DFT results

AgGaSeTe in Cm, (010) surface, 4.0 Å film by DFT-PBEsol → average nearest-neighbor distance 2.534 angstrom, slab thickness d between the centres of the outermost atoms 4.588 angstrom, shortest interatomic distance 2.438 angstrom
RuCo2, (100) film, about 9 Å thick ({10-12} on the underlying hexagonal axes), with Ir for the outermost Co by DFT-PBEsol → average nearest-neighbor distance 2.456 angstrom, thickness d from the bottommost to the topmost atom 7.891 angstrom, substituent–host NN distance in the slab 2.471 angstrom
NbCo3 (0001) in P6_3/mmc, 6.2 Å thick film by DFT-PBE → average nearest-neighbor distance 2.491 angstrom, slab thickness d between the centres of the outermost atoms 4.064 angstrom, shortest interatomic distance 2.443 angstrom
LiFeN (11-20) in P6_3mc, 5.9 Å thick film by DFT-PBEsol (remark: doubtful) → average nearest-neighbor distance 1.824 angstrom, slab thickness d between the centres of the outermost atoms 4.863 angstrom, shortest interatomic distance 1.705 angstrom
ZrSi2 (001) in Cmcm, 7.4 Å thick film by DFT-PBE → average nearest-neighbor distance 2.526 angstrom, slab thickness d between the centres of the outermost atoms 5.744 angstrom, shortest interatomic distance 2.390 angstrom
loellingite FeAs2 (100), 13.1 Å thick film by DFT-PBEsol (remark: doubtful) → average nearest-neighbor distance 2.300 angstrom, slab thickness d between the centres of the outermost atoms 12.44 angstrom, shortest interatomic distance 2.245 angstrom
InAlAsSb in P3m1, (11-20) surface, 4.3 Å film by DFT (LDA) → average nearest-neighbor distance 2.495 angstrom, slab thickness d between the centres of the outermost atoms 3.128 angstrom, shortest interatomic distance 2.392 angstrom
CaAgP (10-10) in P-62m, 12.2 Å thick film by DFT-PBE → average nearest-neighbor distance 2.715 angstrom, slab thickness d between the centres of the outermost atoms 11.06 angstrom, shortest interatomic distance 2.578 angstrom
La3Sc in Imm2, (100) surface, 7.2 Å film by DFT-PBEsol → average nearest-neighbor distance 3.340 angstrom, slab thickness d between the centres of the outermost atoms 5.525 angstrom, shortest interatomic distance 3.239 angstrom
hexagonal GeO2 (0001), 7.6 Å thick film by DFT-PBEsol → average nearest-neighbor distance 1.759 angstrom, slab thickness d between the centres of the outermost atoms 5.552 angstrom, shortest interatomic distance 1.729 angstrom
rutile SnO2 (001), 4.9 Å thick film by DFT-PBE → average nearest-neighbor distance 1.991 angstrom, slab thickness d between the centres of the outermost atoms 3.454 angstrom, shortest interatomic distance 1.975 angstrom
chalcostibite CuSbS2 (010), 9.6 Å thick film by DFT-PBE → average nearest-neighbor distance 2.311 angstrom, slab thickness d between the centres of the outermost atoms 7.772 angstrom, shortest interatomic distance 2.236 angstrom